Computed values

According to DFT (r2SCAN), CaPt3Al2 [P6/mmm] has an E_f of -1.1 eV atom⁻¹.
According to DFT (r2SCAN), Ti₄AlSi₇ [#119] has an E_f of -0.6 eV atom⁻¹.
At the DFT (r2SCAN) level, Sr₈Pd₂₃NbO₃₂ [#44] shows an E_f of -1.4 eV atom⁻¹.
According to r2SCAN+rVV10, CsLuCdSe₃ [#63] has an E_f of -1.6 eV atom⁻¹.
According to DFT (r2SCAN), Sn6GeO8 [P63mc] has an E_f of -1.5 eV atom⁻¹.
At the DFT (r2SCAN) level, Os [#194] shows an E_f of 0.0 eV atom⁻¹.
According to r2SCAN+rVV10, Cs₂PbBr₆ [#225] has an E_f of -1.3 eV atom⁻¹.
At the DFT (r2SCAN) level, Mg₂Zn₇ [#166] shows an E_f of -0.1 eV atom⁻¹.
At the DFT (r2SCAN) level, SrGaP [#129] shows an E_f of -0.8 eV atom⁻¹.
According to DFT (r2SCAN), LaCu₉Zn₂ [#141] has an E_f of -0.1 eV atom⁻¹.
According to DFT (PBEsol), Hf₄BN₂ [#63] has an E_f of -1.3 eV atom⁻¹.
According to DFT (r2SCAN), Ba₈Nb₇VO₂₈ [#8] has an E_f of -3.1 eV atom⁻¹.